Compound & System & Method & Remark & E(adsorbed products) − E(separated reactants) [eV] & Reaction energy from the separated reactants to the separated products [eV] & Reaction energy for desorption of the gaseous product [eV] \\
\hline
amorphous HfO2 with 6.7 × 10¹⁴ F atoms/cm² & reaction F* + Hf(MeCp)2Me(OMe) → OMe* + Hf(MeCp)2MeF (Hf(MeCp)2Me(OMe) = methoxo(methyl)bis(methylcyclopentadienyl)hafnium), A = 1.19 nm² per cell & rev-vdW-DF2//r²SCAN+rVV10 & not checked against measurements; one patch of a glass that a learned potential made; the slab has a lower form & -1.05 & -0.20 & 0.85 \\